r2SCAN predicts that rhombohedral PtRh2Ni6La3 [R-3m] has an electronic density of states N(E_F) with SO coupling of 0.70 per eV per atom and a cohesion energy calculated with SO coupling of 4.97 eV/atom.